{"compound": "Ca3Cu7Ga2", "space_group": "C2/m", "system": "neutral Ca vacancy (20-fold site), 36-atom cell", "method": "DFT-r2SCAN", "average outward displacement of the defect's nearest neighbors [Å]": -0.057, "largest atomic shift in the host crystal [Å]": 0.405}